{"formula": "tetragonal Mo5NiGe2", "sg": "I4/mcm", "case": "element: Ni", "xc": "r2SCAN, with a core hole", "average Ni 2p3/2 core-electron binding energy (CEBE) in the core-hole approach [eV]": 852.77, "range of Ni 2p3/2 core-level binding energies across sites [eV]": 0.00}
{"formula": "trigonal K3Lu(AsO4)2", "sg": "P-3m1", "xc": "r2SCAN meta-GGA", "volume [Å3/atom]": 16}